Simulation summary

Crystal & System & Theory & Remark & Result \\
\hline
Ta(CH$_3$)(NH$_2$)$_2$Cl$_2$ + NH$_3$ → Ta(NH$_2$)$_3$Cl$_2$ + CH$_4$ (gas-phase protonolysis) & - & ωB97X-D3(BJ) & - & singlet TS entropy relative to isolated reactants (T = 298 K, p = 1 bar) -176.1 J/(mol K); vibrational zero-point component of Δ‡H on the singlet PES referenced to the separated reactants 2.1 kJ mol⁻¹ \\
hydroxylated α-Al$_2$O$_3$ (0001) facet with bridge-bonded OH at a surface concentration of 15.3/nm² & surface O atom (bonded to 2 Al, and to Mg of the adsorbate; level with the adsorbate-free surface's top heavy atom; one of 2 alike) beside the adsorbed product of the step O-H* + O-Mg(C5H5)* → (O)2Mg* + CpH (earlier: MgCp2 binds at O-H and loses Cp as CpH), coverage 0.73 per nm² & PBEsol ΔSCF on r2SCAN+rVV10 geometries & its lab check passed, but had no case like this; the product may have lower forms & BE(O 1s) relative to E$_{vac}$ of the surface prior to adsorption (single-line experimental calibration) 533.53 eV; O 1s BE shift from the substrate signal -0.82 eV \\
transition state of the gas-phase ligand exchange W((CH3)3CN)2(N(CH3)2)2 + SiH2Cl2 → W((CH3)3CN)2(N(CH3)2)Cl + SiH2ClN(CH3)2 & singlet path & ωB97X-D3(BJ) & - & W···N separation in the bond undergoing cleavage 2.21 Å; MBO(W–N) for the breaking bond 0.45; Si···Cl separation in the bond undergoing cleavage 2.26 Å; MBO(Si–Cl) for the breaking bond 0.78; W···Cl separation in the nascent bond 2.75 Å; forming-bond W-Cl Mayer BO 0.33 \\
diffusion of the pair of substitutional Zn and a vacancy on Si sites along the (110) twin boundary in MnP-type NiSi & - & RPBE & not checked against measurements & ΔE$_m$ ([001]) 1.58 eV; ΔE$_m$ ([1$\bar{1}$0]) 1.58 eV; lowest activation energy for migration along the boundary minus that in the bulk 0.32 eV; migration barrier in the easiest direction minus the bulk's, plus the segregation energy -0.55 eV \\